compound, case, functional, remark, result
"amorphous WO3, OH coverage 4.1 nm⁻² (native WOx model)", "reaction O-H* + HfCp2Me2 → O-Hf(C5H5)Me2* + CpH (HfCp2Me2 = bis(cyclopentadienyl)dimethylhafnium), 1.46 nm² cell", rev-vdW-DF2//r²SCAN+rVV10, r2SCAN+rVV10 missed its lab check on barriers; a higher saddle may lie on the way; an unconfirmed saddle; one patch of a glass that a learned potential made, transition-state energy relative to the adsorbed state 1.16 eV; ΔETS (vs. separated reactants) 0.33 eV
B-doped silica glass with B/Si = 4/15 (simulated as Si30B8O72), "reaction B-O + HF → B-F + H-O of one molecule with one B-O bond, at the bond with the lowest transition state found", r²SCAN+rVV10, "barely checked against measurements; the glass is a bond-switching model; probably about 0.2 eV too low, to judge by coupled cluster on molecules", reaction barrier measured from the molecule's most stable state beside the bond 0.88 eV
amorphous SiO2 with an OH coverage of 4.1 nm⁻², "etch step (*O)3SiF + HCl(g) → (*O)2SiClF + *OH (HCl breaking the Si-O back bond), at a site where one Si atom starts bonded to F at 1.58, O at 1.60, O at 1.61, O at 1.63 Å, 1.45 nm² cell", RPBE//r²SCAN+rVV10, "r2SCAN+rVV10 missed its lab check on barriers; one patch of a glass that a learned potential made; one site of one small amorphous model; the reference surface relaxed to a lower form; the surface is metastable, as it has a lower form", intrinsic barrier from the adsorbed state 1.41 eV; apparent activation barrier relative to the separated reactants 1.41 eV; reverse activation energy 2.04 eV
"NH2/NH-terminated β-Si3N4(0001) (6.0 and 6.0 nm⁻², respectively)", "etch step (*N)2(*NH)Si(NH2) + HI(g) → (*N)2(*NH)SiI + NH3(g) (HI replacing NH2), 1.50 nm² cell", rev-vdW-DF2//r²SCAN+rVV10, r2SCAN+rVV10 missed its lab check on barriers; a higher saddle may lie on the way; the saddle covers only a later part of the step; the saddle may be that of another motion, "forward activation energy, relative to the initial state (IS) 1.79 eV; apparent activation barrier relative to the separated reactants 0.67 eV"
"fluorinated monoclinic ZrO2(-111), with 18.0 F per nm²", "etch step HCl(g) → Cl (on 1 Zr) + H (on 1 O) (HCl splitting its H-Cl bond, starting over Zr and O), 1.33 nm² cell", RPBE//r²SCAN+rVV10, "not checked against measurements; a higher saddle may lie on the way; the saddle covers only a later part of the step; the surface is metastable, as it has a lower form", ΔE‡ relative to the adsorbed reactants 1.39 eV; transition state energy ETS referenced to the free reactants 1.68 eV; overall activation energy (maximum energy increase from any state to any subsequent state) 1.72 eV
bare Ge(100) slab with buckled Ge–Ge dimers in p(2×2) periodicity, "reaction SiH2Cl2 → SiH2Cl* + Cl*, 1.28 nm² cell", HSE06-D3(BJ)//r²SCAN+rVV10, r2SCAN+rVV10 missed its lab check on barriers; a lower path may exist, transition-state energy relative to the adsorbed state 0.31 eV; ΔETS (vs. separated reactants) -0.35 eV
amorphous Al2O3 with 7.2 OH/nm², "reaction O-H* + Si(nPr)Cl3 → O-Si(nPr)Cl2* + HCl (Si(nPr)Cl3 = trichloro(propyl)silane), 1.11 nm² cell", rev-vdW-DF2//r²SCAN+rVV10, r2SCAN+rVV10 missed its lab check on barriers; includes a surface proton's move; one patch of a glass that a learned potential made; other bonds change too; the slab has a lower form, transition-state energy relative to the adsorbed state 0.14 eV
amorphous HfO2 with 6.7 OH per nm², "reaction benzaldehyde → benzaldehyde* (bound by its C and its O), 1.19 nm² cell", HSE06-D3(BJ)//r²SCAN+rVV10, r2SCAN+rVV10 missed its lab check on barriers; one patch of a glass that a learned potential made, transition-state energy relative to the adsorbed state 0.59 eV; ΔETS (vs. separated reactants) -0.87 eV
bare W(110), "reaction Hf(OtBu)4 → Hf(OtBu)3* + OtBu* (Hf(OtBu)4 = tetrakis(tert-butoxo)hafnium), 1.48 nm² cell", rev-vdW-DF2//r²SCAN+rVV10, r2SCAN+rVV10 missed its lab check on barriers; crowded by its periodic images, transition-state energy relative to the adsorbed state 0.45 eV; ΔETS (vs. separated reactants) -2.24 eV
clean Cu(111), "reaction MoCl5 → MoCl5* (between the inhibitors) at a full inhibitor layer of butanethiol (bound by BuSH → C4H9S* + ½ H2; 6.1 per nm²), less one molecule per cell,, 1.48 nm² cell", rev-vdW-DF2//r²SCAN+rVV10, "not checked against measurements; the adsorbed precursor is ionized, so this holds only at about one per cell; the top may be a constrained point on the way into the layer", transition-state energy relative to the adsorbed state 0.58 eV
otherwise Br-covered Si(001)-2×1, "reaction SiH2Cl2(g) → SiHCl2* + H* (dissociative adsorption) at the two atoms of one dimer (bare Si and bare Si), 2.36 nm² cell", HSE06-D3(BJ)//r²SCAN+rVV10 with a ωB97M-V cluster correction, r2SCAN+rVV10 missed its lab check on barriers, "forward reaction barrier from the adsorbed state 0.59 eV; relative energy of the transition state (zero = separated reactants) -0.24 eV; reverse activation energy 2.05 eV; overall activation energy, largest rise from any state to a later one 0.59 eV"
non-crystalline Hf2Si2O5N2, "reaction Hf-O + H2O → Hf-OH + H-O of one molecule with one Hf-O bond, at one 2.11 Å bond picked as typical, with the attacked Hf bonded to 4 O and 2 N, and the leaving O to 1 Si and 2 Hf at angles of 97° and 100° to the bond", PBE0-D3(BJ) on r²SCAN+rVV10 geometries, "barely checked against measurements; a learned potential made the glass; other bonds change too; probably about 0.2 eV too low, to judge by coupled cluster on molecules; the search is unsure in glasses with a metal; includes the molecule's move from another atom, where it may react more easily; the attacked bond doesn't fully break; a higher saddle may lie on the way", reaction barrier measured from the molecule's most stable state beside the bond 1.84 eV